RbMgRhCl6 (No. 149) | evGW0@PBEsol | calculated smallest direct gap: 4.532 eV
SrSe2 (No. 15) | DFT (r2SCAN) | lattice constant a: 9.640 Å | lattice constant b: 4.757 Å | lattice constant c: 8.845 Å | density: 4.607 g/cm³ | mean distance to the nearest neighbour: 2.664 Å | β of the conventional cell: 119.2 °